- parallel bilayer of boron phosphide on WS2 in AbA Ab stacking, sites lettered from the bottom, anions in capitals, strained to a common lattice: HSE06-D3(BJ) on r2SCAN+rVV10 geometries (remark: not checked against measurements; sensitive to the layer spacing, which this method didn't relax) energy relative to AbA Bc stacking 65.18 meV per unit cell